- Si(100)-p(2×2) (clean, buckled dimers), surface Si atom (bonded to 3 Si, and to C of the adsorbate; 0.3 Å below the adsorbate-free surface's top heavy atom) beside intact adsorbed Pt(MeCp)Me3, surface coverage 0.85 nm⁻²: r²SCAN on r²SCAN+rVV10 geometries (remark: partly dissociated, with a bond stretched by over 18%; at best metastable, as a reacted form is lower) Bader charge of Si (ground state) 0.66 e, Bader charge of Si (with the core hole, counting its charge) -0.74 e